Simulation summary

| formula | space group | method | remark | ΔHf [eV atom⁻¹] |
|---|---|---|---|---|
| LaZrC2 | R-3m | SevenNet-l3i5 (machine-learned potential) | - | -0.26 |
| BeHg3Se3Te | Amm2 | r2SCAN | - | -0.26 |
| Ti4MoIr3 | I4/mmm | MS1 | - | -0.85 |
| Y3CoZn2 | P4/mmm | LDA | doubtful: it includes the strain energy of another functional's geometry | -0.22 |
| YTiPt2 | P4/mmm | PBEsol | - | -0.98 |
| Zr5Al2B3 | R-3m | PET-OMat-S (machine-learned potential) | - | -0.40 |
| MnNi5Al | P4/mmm | PBEsol | not the ground state | -0.05 |
| Co3Cu3Al2 | Amm2 | PET-OMat-S (machine-learned potential) | - | -0.17 |
| Na2BeGeP2 | P3m1 | LDA | - | -0.38 |
| Ir2NiCu2Al5 | Cm | r2SCAN | - | -0.55 |
| Pt5NiSnSi2 | I-4m2 | r2SCAN | - | -0.61 |
| TiNi2Al | P4/mmm | LDA | - | -0.55 |
| BaCo2Sn2 | I4/mmm | PET-OMat-S (machine-learned potential) | - | -0.16 |
| FeNi4Zn3 | P4/mmm | MACE-MPA-0 (machine-learned potential) | - | -0.19 |
| CaSc2FeSe6 | R-3 | SCAN | doubtful: it includes the strain energy of another functional's geometry | -1.35 |
| CuMn2InS4 | I-42m | SevenNet-0 (machine-learned potential) | - | -0.53 |